compound & symmetry & expt. & method & result \\
\hline
Sc3TiN4 & Cmmm & - & r²SCAN & mass density 4.60 g/cm^3; formation energy ΔE$_{cp}$ relative to the most competing phases 3 meV atom⁻¹; cohesive energy 6.60 eV per atom; electronic DOS g(E$_{F}$) 0.17 per eV per atom \\
strontium hexahydroxocuprate(II) & P2$_{1}$/c, No. 14 & - & r²SCAN+U & mass density 3.98 g/cm^3; formation energy ΔE$_{cp}$ relative to the most competing phases -12 meV atom⁻¹ \\
Nd3Te4 & I4/mmm & Nd3Te4 (cubic, I-43d): density 7.41 g/cm³ (theoretical density) & r²SCAN & mass density 6.19 g/cm^3; formation energy ΔE$_{cp}$ relative to the most competing phases 39 meV atom⁻¹; electronic DOS g(E$_{F}$) 0.30 per eV per atom \\
Al4CO4 & Cmc21 & - & r²SCAN & mass density 2.74 g/cm^3; formation energy ΔE$_{cp}$ relative to the most competing phases -2 meV atom⁻¹; cohesive energy 6.21 eV per atom \\